At the mBJ level, BaSrZr2O6 (Amm2, no. 38) ((100)-plane biaxial strain: +2%) shows a theoretical band gap of 4.3 eV.

According to HSE06+D3(BJ), ZrTaSn2S8 (P2/m, no. 10) (+2.4% (100) biaxial strain, out-of-plane dimension fixed) has a theoretical band gap of 0.0 eV.

At the HSE06+D3(BJ) level, C18H18Cl2N2O2 (P-1) (-2% biaxial strain in the (010) plane) shows a theoretical minimum vertical band gap of 3.872 eV and an orientationally averaged effective hole mass (harmonic average) of 2.851 m₀.

At the r²SCAN level, Au3NbS3Se (R3m, no. 160) (in the unit cell of Ag3NbS3Se) shows a theoretical band gap of 0.5 eV.

According to PBE0, Cs3RbOI2 (Immm) has a theoretical band gap of 2.7 eV.

At the r²SCAN+rVV10 level, Sn2In2Te5 (P-3m1, no. 164) (P-3m1 ordered phase, 29% dissimilar pairs) shows an electronic density of states near the Fermi level (within about 0.4 eV) of 0.277 states/eV per atom.

At the MS-PBEl level, Zr3Se2 (I4/mmm, no. 139) (remark: doubtful: it includes the strain energy of another functional's geometry) shows a formation energy of -1.1 eV per atom.

According to PBEsol, USbSe (P4/nmm, no. 129) has a B0 of 82 GPa.